Calculated properties

Q: What does r2SCAN meta-GGA give for a H–O defect pair (H<sub>i</sub>–O<sub>i</sub>) in beta-gallium(III) oxide in C2/m (charge -1, C1 but nearly Cs symmetry, atom: the defect's H, with 1 O as neighbours)?
A: The on-site force constant (stiffest axis, with all other atoms held) is 29.9 eV/Å², the on-site force constant (middle axis, with all other atoms held) is 4.43 eV/Å², the on-site force constant (softest axis, with all other atoms held) is 3.92 eV/Å² and the harmonic zero-point energy with H less that with D is 88 meV.

Q: What does r2SCAN meta-GGA give for an In atom (bonded to 6 O; to 4 O without the defect; 3.44 Å from the defect) at an O vacancy (charge +2; the missing O was bonded to 3 In; nearest metals In at 1.7 Å, In at 2.3 Å, In at 2.4 Å, In at 3.1 Å and In at 3.3 Å) in a-In–Ga–Zn–O with cation ratio In:Ga:Zn = 10:1:1 (remark: such values missed their lab check, which had only other elements; a learned potential made the glass; includes a lasting rearrangement of the glass)?
A: The quadrupole coupling C_Q of ¹¹⁵In is -264 MHz and the field-gradient asymmetry η is 0.81.

Q: What does r2SCAN meta-GGA give for Ar trapped at a vacancy of Al in CuAl<sub>2</sub> (copper dialuminide) in I4/mcm (Ar with 11 Al and 4 Cu neighbors)?
A: The vibrational energy ħω of Ar in the fixed host (lowest of three modes) is 20 meV, the vibrational energy ħω of Ar in the fixed host (middle of three modes) is 25 meV and the vibrational energy ħω of Ar in the fixed host (highest of three modes) is 26 meV.

Task: estimate the harmonic transition-state theory on RPBE//rev-vdW-DF2 result for the reaction SiI2CH3* → CH3* + SiI2* on Si-terminated tetragonal MoSi2(112) (remark: a pose with a barely broken bond is lower; only an estimate, as no saddle converged).
Answer: log10 of the backward rate constant in s⁻¹ (300 °C, per site at unit coverages) 0.5

Task: estimate the HSE06 on r²SCAN geometries result for the antiphase boundary on (110) in GaP (gallium phosphide) in F-43m (laterally displaced from the ideal geometry, in-plane biaxial strain ε = −2%) (remark: not checked against measurements).
Answer: fault energy 619 mJ/m²

Task: estimate the PBE0-D3(BJ)/SMD//B3LYP-D4 with 12 explicit outer waters result for the aqueous equilibrium [CrF2(H2O)4]⁺ + F⁻ ⇌ [CrF3(H2O)3] + H2O (remark: the same calculation in ωB97M-V/SMD missed its lab check; the method's mean absolute error on like measurements is 2.2 log units).
Answer: log10 of the binding constant at 25 °C 2.4

Q: What does HSE06 hybrid DFT give for O-site Si in Dy<sub>2</sub>O<sub>3</sub> (dysprosia) in Ia-3 (remark: a charge may not be stable; the host's gap may be too narrow; 4f levels left out)?
A: The transition level above valence band (+5/+4) is 2.15 eV and the transition level below conduction band (+5/+4) is 3.33 eV.

Task: estimate the r²SCAN+rVV10 result for polar orthorhombic (Pca21) HfO<sub>2</sub> with Sb on 18.8% of the cation sites and compensating vacancies on 4.69% of the O sites (σ = 0, one Hf<sub>26</sub>Sb<sub>6</sub>O<sub>61</sub> SQS supercell, coherent polarization reversal with polar/spacer layer exchange) (remark: this method missed its lab check; another path to the same state is lower; real films switch at far lower fields).
Answer: intrinsic coercive field from the path's steepest slope (forward) 8.7 MV/cm and intrinsic coercive field from the path's steepest slope (backward) 3.4 MV/cm

Q: What does transition-state theory with Eckart tunneling on ωB97M-V//ωB97X-D3(BJ) give for the gas-phase reaction WF6 + B(OH)(OSiH3)2 → W(OB(OSiH3)2)F5 + HF (second reactant: a molecular model of boron's hydroxyl; surface modeled: silica) (remark: not checked against measurements)?
A: The log10 of the reaction probability per collision (100 °C, high-pressure limit) is -17.0, the log10 of the reaction probability per collision (200 °C, high-pressure limit) is -14.7, the log10 of the reaction probability per collision (300 °C, high-pressure limit) is -13.1 and the log10 of the reaction probability per collision (400 °C, high-pressure limit) is -12.0.

Task: estimate the RPBE//rev-vdW-DF2 result for CH<sub>3</sub>N(CH<sub>2</sub>)CH<sub>2</sub> adsorbed on the Al-terminated RuAl(100) surface (remark: the same calculation in rev-vdW-DF2 missed its lab check).
Answer: formation energy (against CH4(g), NH3(g) and H2(g)) 3.42 eV

Q: What does r²SCAN+rVV10 give for tetragonal (P4mm) BaTiO<sub>3</sub>(001) sandwiched between short-circuited Fe(001) electrodes (17 cation layers, TiO<sub>2</sub>-terminated, bcc Fe strained to match the film, abrupt interfaces, single domain) (remark: this method missed its lab check; carriers spilled into the film in r2SCAN+rVV10, so barriers and fields reflect a pinned band edge, not the interface; includes any change in the interface's bonding)?
A: The change in the electron barrier on polarization switching (pointing away from the electrode minus toward it) is 0.25 eV, the change in the electron barrier on polarization switching (pointing away from the electrode minus toward it, scaled to a thick film) is 0.29 eV and the effective screening length is 0.037 Å.

Task: estimate the r2SCAN meta-GGA result for wurtzite AlN alloyed with Mg and Zr at 8.33% and 8.33% of the cation sites, respectively (0 GPa, Al<sub>40</sub>Mg<sub>4</sub>Zr<sub>4</sub>N<sub>48</sub> quasirandom supercell, single configuration) (remark: the same calculation in r2SCAN+rVV10 missed its lab check).
Answer: optical permittivity perpendicular to c 4.56 and optical permittivity along c 4.79

Task: estimate the r²SCAN-D4//ωB97X-D3(BJ) result for gaseous Al2Cl6 (name: aluminium trichloride dimer) (remark: this method's mean absolute error is over its lab check's limit).
Answer: vertical ionization energy 10.58 eV

Q: What does DD-PBE0 give for one extra H2O molecule (intact or dissociated into two OH groups) in amorphous In-Ga-Zn-O (In:Ga:Zn = 2:1:3) (sites beside voids, averaged) (remark: a learned potential made the glass; not checked against measurements, and a related check on crystals missed)?
A: The energy as two hydroxyls less that as the whole molecule is -0.86 eV.

Q: What does HSE06-D3(BJ)//r²SCAN+rVV10 with a ωB97M-V cluster correction give for the etch step (*Si)2(*SiH)Si(NH2) + HF(g) → (*Si)2SiF(NH2) + *SiH2 (HF breaking the Si-Si dimer bond) on dimerized Si(100)-(2×1) with one NH<sub>2</sub> at the same end of every dimer in the row and one H at the opposite end (1.18 nm² slab model) (remark: r2SCAN+rVV10 missed its lab check on barriers; a higher saddle may lie on the way)?
A: The activation barrier (from the adsorbed state) is 1.88 eV, the transition-state energy (relative to the separated reactants) is 1.19 eV and the reverse barrier is 2.82 eV.

Task: estimate the rev-vdW-DF2 result for MoOF/Mo(111).
Answer: zero-point energy change on adsorption 0.04 eV, net Bader charge on the adsorbate -1.13 e, work function change on adsorption (one adsorbate per 1.2 nm²) 0.15 eV and highest harmonic wavenumber of the adsorbate 538 cm-1

Q: What does r²SCAN-D4//ωB97X-D3(BJ) give for the electron-impact fragmentation of WO<sub>2</sub>F<sub>2</sub> gas into the cation WO<sub>2</sub>F⁺ and the atomic anion F⁻ (remark: not checked against measurements)?
A: The thermochemical threshold energy at 0 K is 12.62 eV.

Task: estimate the r²SCAN-D4//ωB97X-D3(BJ) result for the electron-impact fragmentation of SnF<sub>4</sub>(AsH<sub>3</sub>) gas into the cation SnF<sub>3</sub>(AsH<sub>3</sub>)⁺ and the atomic anion F⁻ (remark: not checked against measurements).
Answer: thermochemical threshold energy at 0 K 9.13 eV

Task: estimate the r²SCAN+rVV10 result for clean beta-phase Si<sub>3</sub>N<sub>4</sub>(0001) substrate after H<sub>2</sub>S adsorption (not dissociated, surface concentration 0.67E14 cm-2) (remark: the surface is metastable, as it has a lower form; at best metastable, as a reacted form is lower in r2SCAN+rVV10).
Answer: deformation energy of the surface 0.25 eV, deformation energy of the adsorbate 0.00 eV, interaction energy of the deformed adsorbate and surface -1.78 eV, nonlocal dispersion term of the adsorption energy -0.18 eV, zero-point energy change on adsorption 0.12 eV and highest harmonic wavenumber of the adsorbate 2667 cm-1

Q: What does LAK on r²SCAN geometries give for an O atom (bonded to 2 In, 1 Ga and 1 Zn; 3.82 Å from the defect) at an O vacancy holding two H (charge 0; as two H on metals; the missing O was bonded to 4 In; nearest metals In at 1.9 Å, In at 2.4 Å, In at 2.6 Å, In at 3.5 Å and In at 3.6 Å) in a-In–Ga–Zn–O with cation ratio In:Ga:Zn = 2:1:1 (remark: such values missed their lab check; a learned potential made the glass; includes a lasting rearrangement of the glass)?
A: The quadrupole coupling C_Q of ¹⁷O is 2.60 MHz.

Task: estimate the rev-vdW-DF2//r²SCAN+rVV10 result for the reaction CuCl2(PMe3)* + PMe3(g) → CuCl2(PMe3)2* at the added Cu atom (originally bonded to 3 Cu) on adatom-bearing Cu(111) (A = 1.37 nm² per surface cell) (remark: not checked against measurements; a ligand lies nearer to the terrace than to the adatom; a state may be metastable).
Answer: reaction energy of the ligand's uptake -0.69 eV

Q: What does optB88-vdW//rev-vdW-DF2 give for the reaction Co(CO)4* → Co(CO)3* + CO* on Al/Co-terminated CoAl(110) (remark: this method puts whole depositions too far uphill)?
A: The reaction energy (each species adsorbed separately) is -0.86 eV.

Task: estimate the r2SCAN meta-GGA result for Zn-site Sn in zinc-blende ZnS (spin magnetic moments of 1 and 0 μB in charge states +1 and 0, respectively) (remark: such values missed their lab check).
Answer: relaxation energy (charge +1, from the geometry of charge 0) 0.51 eV, Huang Rhys factor (charge +1, from the geometry of charge 0) 17, effective phonon energy (charge +1, along the +1/0 configuration coordinate) 28 meV, relaxation energy (charge 0, from the geometry of charge +1) 0.55 eV, Huang Rhys factor (charge 0, from the geometry of charge +1) 19 and effective phonon energy (charge 0, along the +1/0 configuration coordinate) 27 meV

Task: estimate the LAK on r²SCAN geometries result for a Zn atom (bonded to 4 O; 3.67 Å from the defect) at an O vacancy (charge 0; the missing O was bonded to 1 In, 2 Ga and 1 Zn; nearest metals Ga at 1.6 Å, In at 2.1 Å, Ga at 2.2 Å, Zn at 2.5 Å and Ga at 2.9 Å) in underdense amorphous InGaZnO<sub>4</sub> of density 4.75 g/cm³ (remark: such values missed their lab check; a learned potential made the glass).
Answer: quadrupole coupling C_Q of ⁶⁷Zn 16.3 MHz